First-principles data

With PET-OMat-S (machine-learned potential), we obtain for Fe6Al2SnSi3 (P3m1) a min. optical phonon freq. at Γ (imag. as negative) of 75.87 cm-1.
Calculations on SbTe4 (P4/mcc) (on the lattice of NbTe4) with PET-OMAD-S (machine-learned potential) yield a min. optical phonon freq. at Γ (imag. as negative) of -28.97 cm-1.
Calculations on tetragonal PdO (P42/mmc, No. 131) (on the lattice of NiO) with SevenNet-0 (machine-learned potential) yield a min. optical phonon freq. at Γ (imag. as negative) of 90.00 cm-1.
Calculations on CdPbO2 (P4mm) with r2SCAN+rVV10 yield a min. optical phonon freq. at Γ (imag. as negative) of 111.5 cm-1.
With PBE, we obtain for a sheet of ScSbSeTe2 a min. optical phonon freq. at Γ (imag. as negative) of 51.87 cm-1.
With PET-MAD-S 1.6 (machine-learned potential), we obtain for trigonal Nb2LiNaO4 (P-3m1, No. 164) a min. optical phonon freq. at Γ (imag. as negative) of 71.57 cm-1.
Calculations on tetragonal SnSi2Ge3 (I-4m2, No. 119) (+1.5% biaxial strain in the (001) plane, other dimensions held) with PET-OMat-S (machine-learned potential) yield a min. optical phonon freq. at Γ (imag. as negative) of 63.75 cm-1.
Calculations on orthorhombic GeSi3 (Imm2, No. 44) with GFN1-xTB (tight binding) yield a min. optical phonon freq. at Γ (imag. as negative) of 67.88 cm-1.